DFT results

Formula  Symmetry  Method  Density [g/cm³]  Decomposition energy ΔEd (compound minus competing phases) [meV per atom]  E_coh per atom [eV/atom]
orthorhombic Cs3InSb2  Ibam  r²SCAN+rVV10  4.54  -3  2.36